| formula | symmetry | case | functional | result |
|---|---|---|---|---|
| MoP | Cmcm | on the lattice of CrP | r2SCAN meta-GGA | electronic DOS in a window of about ±0.2 eV centered on the Fermi energy 0.433 states/eV per atom; ⟨vF⟩ 6.287 10⁵ m/s |
| Nb2W2TiC5 | P3m1 | - | WC | electronic DOS in a window of about ±0.2 eV centered on the Fermi energy 0.511 states/eV per atom |
| CuZr2Hf | P4/mmm, No. 123 | same cell size and shape as HfZr2Ag | BEEF-vdW | electronic DOS in a window of about ±0.2 eV centered on the Fermi energy 0.851 states/eV per atom; ⟨vF⟩ 2.471 10⁵ m/s |
| Nb4C2SeSTe2 | Cm, No. 8 | under biaxial strain of +0.5% in the (100) plane | vdW-DF-cx | electronic DOS in a window of about ±0.2 eV centered on the Fermi energy 0.179 states/eV per atom |
| ZnIrBa2N | P4/mmm, No. 123 | - | AM05 | electronic DOS in a window of about ±0.2 eV centered on the Fermi energy 0.444 states/eV per atom |
| PtPd2V | P4/mmm, No. 123 | under biaxial strain of -2.4% in the (100) plane | DFT (PBEsol) | electronic DOS in a window of about ±0.2 eV centered on the Fermi energy 1.044 states/eV per atom; ⟨vF⟩ 2.447 10⁵ m/s; spin polarization around the Fermi energy 84.57 %; maximum local spin moment 1.302 Bohr magnetons; E_strained − E_unstrained 17.40 meV atom⁻¹; avg. in-plane stress (+ = tension) -8.401 GPa |
| SnGaZr4C2 | P-6m2, No. 187 | - | HSE06 hybrid DFT | electronic DOS in a window of about ±0.2 eV centered on the Fermi energy 0.254 states/eV per atom; G_VRH 102.2 GPa; aggregate Young's modulus Y (VRH) 246.9 GPa; C11 284.8 GPa; C12 71.96 GPa; C13 73.22 GPa |
| rock-salt TaC | Fm-3m | +0.75% shear strain between [001] and [110] | HSE12s | electronic DOS in a window of about ±0.2 eV centered on the Fermi energy 0.256 states/eV per atom; ⟨vF⟩ 11.71 10⁵ m/s; E_strained − E_unstrained 0.413 meV atom⁻¹; σ_shear 1.651 GPa |
| In3CuRh2Mg3 | P-62m, No. 189 | - | HSE06 hybrid DFT | electronic DOS in a window of about ±0.2 eV centered on the Fermi energy 0.331 states/eV per atom |
| Cu5Co | Cmmm, No. 65 | same cell size and shape as PdCu5 | AM05 | electronic DOS in a window of about ±0.2 eV centered on the Fermi energy 0.910 states/eV per atom; spin polarization around the Fermi energy -67.67 %; maximum local spin moment 1.402 Bohr magnetons |
| Ag3Si2 | R-3m, No. 166 | same cell size and shape as Cu3Si2 | DFT (PBEsol) | electronic DOS in a window of about ±0.2 eV centered on the Fermi energy 0.241 states/eV per atom |
| AuNb3 | P4/mmm, No. 123 | - | TPSS | electronic DOS in a window of about ±0.2 eV centered on the Fermi energy 0.949 states/eV per atom; ⟨vF⟩ 3.650 10⁵ m/s |